First-principles data

ZrTi3N4H4 (I4mm) was studied in MS0, where its reflectance (589 nm) equals 33.81 %, its n(589 nm) equals 3.719, its k (589 nm) equals 0.453, its n(193 nm) equals 2.261 and its k (193 nm) equals 1.690.

The (110) surface of Fe5Pt4Ni (Pmmm) (4.3 Å film) was studied in GGA-PBEsol, where its density of states within about 0.2 eV of the Fermi energy equals 0.912 states/eV per atom and its largest on-site spin moment equals 3.184 μB.

A neutral Mg vacancy in MgS (F-43m) (54-atom cell, Mg-rich) was studied in MACE-MPA-0 (machine-learned potential), where its energy of formation equals 5.0 eV.

Within PET-MAD-S 1.6 (machine-learned potential), a W_Ta center in RhTaZr2 (No. 123) (1/8 substitution) is found to have an energy of substitution of 0.0 eV.

Within r2SCAN meta-GGA, a neutral V_Mn center in Mn3Ti2Si (No. 194) (cell size N_atoms = 36) is found to have a density of states within about 0.4 eV of the Fermi energy of 0.962 states/eV per atom.

Within HSE06 hybrid DFT, the (100) facet of RuMg3 (No. 139) (d_slab = 4.1 Å) is found to have a density of states within about 0.2 eV of the Fermi energy of 0.546 states/eV per atom.

Ga substituting for Si in Cu2SiO3 (Cmc21) (1 in 6) was studied in DFT-LDA (remark: doubtful), where its M_tot per cell equals 0.350 μB and its largest on-site spin moment equals 0.034 μB.

MoCrNb (No. 74) was studied in PET-OMat-S (machine-learned potential), where its bulk modulus B equals 213 GPa.

Within HSE06 hybrid DFT, a neutral V_Mn center in Mn3Nb2Ge (No. 166) (24-atom host supercell, chemical potentials taken from the elemental phases) (remark: doubtful: it includes the strain energy of another functional's geometry) is found to have an energy of formation of -0.1 eV.

Within HSE12s, the (110) facet of W3VTa2 (No. 123) (d_slab = 6.7 Å) is found to have a calculated energy gap of 0.0 eV.

Within mBEEF, the (010) facet of CdMgSSe (No. 6) (d_slab = 6.2 Å) (remark: doubtful: it includes the strain energy of another functional's geometry) is found to have a specific surface energy of 0.5 J/m².

Within optB86b-vdW, a Ga_W center in hP12-WB2 (1/16 substitution) is found to have a density of states within about 0.4 eV of the Fermi energy of 0.277 states/eV per atom.

In substituting for Ti in Ti2Pd3 (C2/m) (1 in 12) was studied in GGA-PBEsol, where its energy of substitution equals 0.1 eV.

Within GGA-PBEsol, the (11-20) surface of Mn2IrN (P-6m2) (4.0 Å film) (remark: doubtful: the cell isn't fully relaxed) is found to have a density of states within about 0.2 eV of the Fermi energy of 1.084 states/eV per atom, a near-EF spin polarization of -8.32 % and a largest on-site spin moment of 2.620 μB.

A neutral Si vacancy (site 4 of 9) in Sn7Si9 (Cm) (48-atom cell, Si-rich) was studied in PET-OMat-S (machine-learned potential) (remark: doubtful: a label or description may not fit the structure that was computed), where its energy of formation equals -0.8 eV.

A neutral Sc-on-Rh antisite in ScRhNi4 (F-43m) (24-atom cell) was studied in PBEsol+DMFT, where its largest long-lived d-shell local moment in the paramagnetic state equals 0.174 μB and its maximum instantaneous local moment of a d shell equals 1.190 μB.